1. GeSe in No. 186: DFT-LDA formation energy from the elements -0.07 eV per atom [experiment: GeSe (Pnma): formation enthalpy -50.3 kJ/mol (298.15 K)]
2. BiSnInAu3 in No. 146: r2SCAN meta-GGA a 6.584 Å, unit-cell parameter c 11.21 Å, ρ_calc 12.24 g/cm³, average nearest-neighbour interatomic distance 2.868 Å
3. AlGaAsSb in No. 10: HSE06 hybrid DFT calculated energy gap 0.00 eV
4. AlGaB2P4 in No. 156: r2SCAN meta-GGA effective mass of electrons 0.39 m_0
5. Na4Y2ScInSe8 in C2/m: r2SCAN meta-GGA hole effective mass (harmonic mean over directions) 0.432 m_0
6. BiCoO3 in No. 221: AM05 DOS near EF (about ±0.2 eV) 0.784 states/eV per atom, DOS spin polarization near EF -78.58 %, highest spin moment of any atom 1.310 μ_B [experiment: BiCoO3 (tetragonal perovskite, P4mm): ordered moment 3.24 μB (for Co, 5 K, neutron powder diffraction)]
7. WVZr in No. 74, uniaxial [001] strain of -1.2%: DFT (PBEsol) DOS near EF (about ±0.2 eV) 1.155 states/eV per atom, strain-induced change in total energy 0.959 meV per atom, axial stress under uniaxial loading (tensile positive) -1.556 GPa
8. Ge5Si4C in Imm2, +3% biaxial strain in the (001) plane: optPBE-vdW DOS near EF (about ±0.2 eV) 0.058 states/eV per atom
9. MgSr2BaTe4 in No. 2: DFT-LDA calculated energy gap 1.25 eV
10. Bi3Ba7S2 in No. 139: DFT (PBEsol) cell volume per atom 41.8 Å³/atom
11. In2PAs in No. 156: MACE-MPA-0 (machine-learned potential) (remark: without LO-TO splitting) highest Γ-point phonon frequency 323 cm⁻¹
12. Y6SiGe5 in No. 5: r2SCAN meta-GGA calculated energy gap 0.00 eV
13. TiHfAlKO6 in No. 216: r2SCAN meta-GGA DOS near EF (about ±0.2 eV) 0.373 states/eV per atom
14. BeZnSeTe in R3m: HSE06 hybrid DFT calculated minimum direct energy gap 2.435 eV
15. GaIn5P4Sb2 in No. 8: HSE12s calculated minimum direct energy gap 0.469 eV
16. TiRh3 in Pm-3m, +3.6% shear strain between [110] and [001]: DFT (PBEsol) DOS near EF (about ±0.2 eV) 0.930 states/eV per atom, mean magnitude of the group velocity on the Fermi surface 4.008 10⁵ m/s, strain-induced change in total energy 10.37 meV per atom, shear stress τ 6.785 GPa
17. Al6Zn6ScY2 in No. 69, uniaxial [001] strain of -2.4%: HISS calculated energy gap 0.00 eV
18. Rh4YSi6 in No. 121: rSCAN DOS near EF (about ±0.4 eV) 0.288 states/eV per atom
19. GeSiC in Ima2, at 3 GPa: DFT-LDA calculated energy gap 0.00 eV
20. Föppl-structure LiO, ε = +1.5% along [1-100], all other strain components zero: DFT (PBEsol) effective mass of electrons 0.90 m_0
21. Co4Fe3Si in No. 139: HSE06 hybrid DFT calculated energy gap 0.00 eV
22. Ti3SbO2 in P-3m1: WC (remark: doubtful: it includes the strain energy of another functional's geometry) formation energy from the elements -1.68 eV per atom
23. GeSi5 in No. 164: DFT-LDA (remark: doubtful: the gap is so narrow that the bands may be inverted) effective mass of electrons 0.27 m_0
24. Pt5Ir in No. 12, at a pressure of 16 GPa: HSE12 DOS near EF (about ±0.2 eV) 0.816 states/eV per atom